{"formula": "rhombohedral Ca2ZnAl3", "sg": "R-3m, no. 166", "xc": "DFT-r2SCAN", "solar absorptance of a flat surface [%]": 31, "plasmonic figure of merit −ε′/ε″ at 250 nm": 0.97, "reflectivity R(λ = 250 nm) [%]": 62, "visible light transmission (VLT) at 10 nm film thickness [%]": 31}
{"formula": "LuSi", "sg": "Cmcm", "xc": "DFT-r2SCAN", "solar absorptance of a flat surface [%]": 51, "plasmonic figure of merit −ε′/ε″ at 633 nm": 0.00, "reflectivity R(λ = 633 nm) [%]": 39, "visible light transmission (VLT) at 10 nm film thickness [%]": 30}
{"formula": "Ca2Pt2Al", "sg": "C2/c", "xc": "DFT-r2SCAN", "solar absorptance of a flat surface [%]": 42, "plasmonic figure of merit −ε′/ε″ at 633 nm": 0.11, "reflectivity R(λ = 633 nm) [%]": 55, "visible light transmission (VLT) at 10 nm film thickness [%]": 31}
{"formula": "PtZnSi", "sg": "F-43m", "xc": "DFT-r2SCAN", "solar absorptance of a flat surface [%]": 20, "plasmonic figure of merit −ε′/ε″ at 633 nm": 3.76, "reflectivity R(λ = 633 nm) [%]": 88, "visible light transmission (VLT) at 10 nm film thickness [%]": 58}
{"formula": "tetragonal ZrSiS", "sg": "P4/nmm, no. 129", "xc": "DFT-r2SCAN", "solar absorptance of a flat surface [%]": 54, "plasmonic figure of merit −ε′/ε″ at 633 nm": 0.00, "reflectivity R(λ = 633 nm) [%]": 44, "visible light transmission (VLT) at 10 nm film thickness [%]": 29, "633 nm reflectivity contrast between light polarizations [points]": 1, "ratio of the second-largest to the largest principal plasma energy": 1}
{"formula": "Mg2PdCd", "sg": "Fm-3m", "xc": "DFT-r2SCAN", "solar absorptance of a flat surface [%]": 23, "plasmonic figure of merit −ε′/ε″ at 633 nm": 0.27, "reflectivity R(λ = 633 nm) [%]": 59, "visible light transmission (VLT) at 10 nm film thickness [%]": 20, "633 nm reflectivity contrast between light polarizations [points]": 0, "ratio of the second-largest to the largest principal plasma energy": 1}
{"formula": "orthorhombic CaMgPd", "sg": "Pnma, no. 62", "xc": "DFT-r2SCAN", "solar absorptance of a flat surface [%]": 30, "plasmonic figure of merit −ε′/ε″ at 633 nm": 1.24, "reflectivity R(λ = 633 nm) [%]": 74, "visible light transmission (VLT) at 10 nm film thickness [%]": 40, "633 nm reflectivity contrast between light polarizations [points]": 3}
{"formula": "Mg2Ir5GaB2", "sg": "P4/mbm", "xc": "DFT-r2SCAN", "solar absorptance of a flat surface [%]": 47, "plasmonic figure of merit −ε′/ε″ at 300 nm": 0.00, "reflectivity R(λ = 300 nm) [%]": 37, "visible light transmission (VLT) at 10 nm film thickness [%]": 31, "300 nm reflectivity contrast between light polarizations [points]": 3, "ratio of the second-largest to the largest principal plasma energy": 0.69}
{"formula": "SrCu", "sg": "P63/mmc", "xc": "DFT-r2SCAN", "solar absorptance of a flat surface [%]": 34, "plasmonic figure of merit −ε′/ε″ at 555 nm": 1.42, "reflectivity R(λ = 555 nm) [%]": 65, "visible light transmission (VLT) at 10 nm film thickness [%]": 57, "555 nm reflectivity contrast between light polarizations [points]": 21, "ratio of the second-largest to the largest principal plasma energy": 0.99}
{"formula": "orthorhombic NbPdSi", "sg": "Pnma, no. 62", "xc": "DFT-r2SCAN", "solar absorptance of a flat surface [%]": 46, "plasmonic figure of merit −ε′/ε″ at 633 nm": 0.00, "reflectivity R(λ = 633 nm) [%]": 52, "visible light transmission (VLT) at 10 nm film thickness [%]": 20, "633 nm reflectivity contrast between light polarizations [points]": 6, "ratio of the second-largest to the largest principal plasma energy": 0.97}
{"formula": "rhombohedral Al2Hf5N3", "sg": "R-3m, no. 166", "xc": "DFT-r2SCAN", "solar absorptance of a flat surface [%]": 45, "plasmonic figure of merit −ε′/ε″ at 800 nm": 0.00, "reflectivity R(λ = 800 nm) [%]": 54, "visible light transmission (VLT) at 10 nm film thickness [%]": 21, "800 nm reflectivity contrast between light polarizations [points]": 2, "ratio of the second-largest to the largest principal plasma energy": 1}
{"formula": "hexagonal Li2PdPt", "sg": "P-6m2, no. 187", "xc": "DFT-r2SCAN", "solar absorptance of a flat surface [%]": 37, "plasmonic figure of merit −ε′/ε″ at 633 nm": 0.80, "reflectivity R(λ = 633 nm) [%]": 59, "visible light transmission (VLT) at 10 nm film thickness [%]": 51}
{"formula": "trigonal Cu2Al3", "sg": "P-3m1, no. 164", "xc": "DFT-r2SCAN", "solar absorptance of a flat surface [%]": 37, "plasmonic figure of merit −ε′/ε″ at 800 nm": 0.00, "reflectivity R(λ = 800 nm) [%]": 60, "visible light transmission (VLT) at 10 nm film thickness [%]": 16, "800 nm reflectivity contrast between light polarizations [points]": 13}
{"formula": "rhombohedral Pd2Cu2Cd3Sn", "sg": "R-3m, no. 166", "xc": "r2SCAN+rVV10", "solar absorptance of a flat surface [%]": 27, "plasmonic figure of merit −ε′/ε″ at 800 nm": 3.36}
{"formula": "tetragonal YSe2", "sg": "P4/nmm, no. 129", "xc": "r2SCAN+rVV10", "solar absorptance of a flat surface [%]": 48, "plasmonic figure of merit −ε′/ε″ at 633 nm": 0.00, "reflectivity R(λ = 633 nm) [%]": 48, "visible light transmission (VLT) at 10 nm film thickness [%]": 79, "633 nm reflectivity contrast between light polarizations [points]": 30}
{"formula": "tetragonal MgHgCd", "sg": "I4mm, no. 107", "xc": "DFT-r2SCAN", "solar absorptance of a flat surface [%]": 19, "plasmonic figure of merit −ε′/ε″ at 800 nm": 0.36, "reflectivity R(λ = 800 nm) [%]": 75, "visible light transmission (VLT) at 10 nm film thickness [%]": 13, "800 nm reflectivity contrast between light polarizations [points]": 4, "ratio of the second-largest to the largest principal plasma energy": 1}